Calculated properties

GaIn2P2As (P3m1), Cd atom occupying a Ga lattice site, substituted fraction x = 1/4 by PBE+D3(BJ) -> substitution energy 1.17 eV
WHfSe4 (P1) by r2SCAN+D3(BJ) -> ρ_calc 8.397 g cm⁻³, mean nearest-neighbour distance 2.571 Å, avg. distance from Hf to its 6 NNs 2.648 Å
stishovite (SiO2) (P4_2/mnm), N atom occupying an O lattice site, substituted fraction x = 1/16 by DFT-r2SCAN -> net spin magnetic moment per cell 0.999 Bohr magnetons
CoSbO4 (Imma), (110) surface, 8.4 Å film by vdW-DF -> EA 5.43 eV
In2GaP3 (010) (Imm2), 18.2 Å thick layer by DFT (LDA) -> EA 4.26 eV
InGaS2 (R3m), freestanding sheet, layer number N = 1 by HSE06@PBE (remark: doubtful) -> IP 7.08 eV
SnGeSeTe (R3m), (11-20) surface, 6.3 Å film by DFT-PBEsol -> mean nearest-neighbour distance 2.637 Å, distance between the top and bottom atomic planes of the slab 4.195 Å, shortest interatomic distance 2.556 Å
TiSiGe (100) (Fdd2), 6.1 Å thick layer by DFT-PBEsol -> surface energy σ 2.08 J m⁻²
TiTaC (R3m) by PET-OMat-S (machine-learned potential) -> formation energy -0.61 eV/atom
WMo2Pt6 (C2/m), neutral W-on-Mo antisite, 27-atom simulation cell, with respect to the elemental phases by MACE-MPA-0 (machine-learned potential) -> E_f 0.00 eV
ZrTiSi2 (Pmn21), (100) surface, 3.7 Å film by DFT (LDA) -> E_vac − EF 4.28 eV
wurtzite AlP (10-10), 6.7 Å thick layer by LAK -> EA 3.69 eV